DFT results

AlAgK2Cl6 (Fm-3m), biaxially strained by -0.8% in the (001) plane
functional: DFT-PBE
remark: doubtful
hole conductivity effective mass (directional harmonic mean): 0.996 m_0

Al3Ga2ScN6 (Cm)
functional: DFT-PBEsol
remark: doubtful
hole conductivity effective mass (directional harmonic mean): 2.212 m_0